RPBE ΔSCF on r2SCAN+rVV10 geometries predicts that a surface W atom (bonded to 2 O and 10 W, and to N of the adsorbate; 1.0 Å below the adsorbate-free surface's top heavy atom) beside the adsorbed product of the step Ti(NMe2)4 → Ti(NMe2)3* + NMe2* on W(110), with half a layer of O in threefold hollows (2×1) (coverage 0.88 per nm²) (remark: its lab check passed, but had no case like this; the product may have lower forms) has a W 4f7/2 core-level binding energy (CLBE, Fermi-level reference, aligned to one measured peak) of 31.88 eV and an E<sub>B</sub>(W 4f7/2) − E<sub>B</sub>(substrate W 4f7/2) of 0.49 eV.